Task: estimate the r2SCAN result for Zr2TcFe3 (P63/mmc, #194).
Answer: E_form -0.22 eV atom⁻¹

Task: estimate the r2SCAN+rVV10 result for TlBiInF7 (Cm, #8).
Answer: E_form -2.56 eV atom⁻¹